* product complex of the gas-phase silylation Sc(Me-amd)Cp2 + SiH4 → Sc(SiH3)Cp2 + HMe-amd, singlet; HMe-amd: N,N'-dimethylacetamidine, Me-amd: N,N'-dimethylacetamidinate: ωB97X-D3(BJ) H–N distance (bond formed in the reaction) 1.02 Å, MBO of the H–N bond that forms in the reaction 0.91
* HfO2 [Pca21], C on O's site next to interstitial H, charge 0, spin 1/2, on the O site with 3 Hf at a mean 2.10 Å, about C1 symmetry, nucleus: H with 1 C at 1.10 Å and 3 Hf at 2.41 to 2.55 Å, part of the defect, 1.1 Å from the atom with the most spin: r2SCAN on HSE06 geometries (remark: this charge is never the stable one; the electron may be partly the host's own) isotropic ¹H HFCC a_iso -19.0 MHz, ¹H dipolar hyperfine coupling T (A∥ = a_iso + 2T) -16.1 MHz, integrated spin magnetization in the atom's Voronoi volume 0.056 electrons
* LiF(100) surface, ligand transfer F* + Hacac → acac* + HF, which hands acac to a top Li atom (originally bonded to 5 F), in-plane supercell area: 1.18 nm2: ωB97M-V//r2SCAN+rVV10 (remark: r2SCAN+rVV10 missed its lab check on barriers; a higher saddle may lie on the way; a lower path may exist; includes a rearrangement after desorption; the barrier may be largely the molecule's release from another site; the saddle may be that of another motion) overall barrier including desorption (largest rise from any state to a later one) 2.13 eV
* gas-phase ligand-exchange reaction InH2F + SiH4 → InH3 + SiH3F: ωB97X-D3(BJ) In–F interatomic distance for the bond that reacts in the first reactant 1.96 Å, In-F Mayer BO (reacting bond, reactant 1) 0.80, Hirshfeld charge of In in the first reactant 0.63 e, Si–H interatomic distance for the bond undergoing reaction in the second reactant 1.48 Å, Mayer bond index for the Si-H bond that reacts in the second reactant 0.96, Hirshfeld partial charge on the Si atom of the second reactant 0.29 e
* amorphous In-Ga-Zn-O (In:Ga:Zn = 1:4:1), O atom (bonded to 2 Ga and 1 Zn; 2.96 Å from the defect) at an O vacancy (charge 0; the missing O was bonded to 2 Ga and 1 Zn; nearest metals Ga at 1.5 Å, Ga at 1.6 Å, Zn at 2.2 Å, Zn at 3.6 Å and Zn at 3.6 Å): DFT (r2SCAN) (remark: such values missed their lab check; a learned potential made the glass) ¹⁷O quadrupole coupling constant (C_Q) 6.25 MHz, asymmetry η_Q of the quadrupole coupling tensor 0.69
* β-Si3N4 [P63/m, hexagonal], H(i)-O(N) pair, nitrogen site having 3 silicon neighbours, mean distance 1.73 Å, excess of spin-up over spin-down worth 1 μB at charge -1 and 0 μB at charge -2, charge -2 relaxed to a metastable form: hybrid DFT (HSE06) (remark: one charge is never the lowest (negative U); the pair isn't bound at some charges; such values missed their lab check) reorganisation energy λ for q = -1, starting at the q = -2 equilibrium geometry 2.05 eV, Huang–Rhys factor S for relaxation in charge state -1 from the geometry of charge state -2 42, accepting-mode phonon energy ħΩ for charge state -1, along the -1/-2 configuration coordinate 45 meV, accepting-mode phonon energy ħΩ for charge state -2, along the -1/-2 configuration coordinate 53 meV, free-to-bound emission linewidth at 0 K (hole capture in charge state -2) 0.80 eV
* gas-phase oxidative addition Ru(Me-amd)2(CO) + SiH2Cl2 → RuH(Me-amd)2(SiHCl2)(CO), Me-amd: N,N'-dimethylacetamidinate: r2SCAN-D4//ωB97X-D3(BJ) (remark: the same calculation in ωB97M-V missed its lab check on transition metals' reaction enthalpies; the bond is only partly broken in the product) ΔH of reaction at 298 K -137.1 kJ mol⁻¹
* the aqueous cleavage of the Ga-Sb bond of GaCl2(H2O)-SbH2 (a cluster model of GaSb) by OH⁻, 3 further explicit waters, etchant at 1 mol/L, hydrolysis: PBE0-D3(BJ)/SMD//B3LYP-D4 (remark: this method missed its lab check; the change with temperature is unreliable; the metal has fewer neighbors than in many solids, so may react far more easily than its film; the metal may hold too few waters; ωB97M-V's barriers on metals are below measured ones) lg(k/s⁻¹) per bond from Eyring theory at 80 °C and c(etchant) = 1 mol/L -1.9
* the reaction HCOOH* → HCO* + OH* on Ir(211) precovered with 1.6 (EtCp) per nm², 1.82 nm² cell: r2SCAN+rVV10//rev-vdW-DF2 (remark: the same calculation in rev-vdW-DF2 missed its lab check on clean surfaces' barriers; the clean surface's cell may differ in width) difference in gas-referenced transition-state energy between the covered and clean surfaces (covered − clean) 0.04 eV
* F segregated at the Σ5 (210)[001] symmetric tilt grain boundary in fcc Au, solute at its minimum-energy site, area per solute 0.76 nm²: DFT (r2SCAN) shortest F–Au interatomic distance involving the solute 2.35 Å, QTAIM charge of the F solute -0.69 e, Voronoi cell volume of the F solute 18.6 Å^3
* gaseous ScCl3(NHMe2), name: trichloro(dimethylamine)scandium: binary-encounter-Bethe (BEB) theory on G0W0 levels//ωB97X-D3(BJ) (remark: not checked against measurements) peak value of the total electron ionisation cross-section Q_ion 22.2 Å², peak position of the electron-impact ionization cross section 71 eV
* Si(111)(2×2) surface reconstructed with adatoms and rest atoms, no adsorbates, etch step CHF3(g) → CF2 (on 2 Si) + F (on 1 Si) + H (on 1 Si), with the surface's Si-Si parted (CHF3 breaking its C-F bond), in-plane supercell area: 1.54 nm2: HSE06-D3(BJ)//r2SCAN+rVV10 (remark: not checked against measurements) E(TS) − E(adsorbed state) 1.08 eV, transition-state energy relative to the separated reactants 0.81 eV, reverse activation energy 3.66 eV, maximum energy climb along the reaction path, from any state to a later one 1.08 eV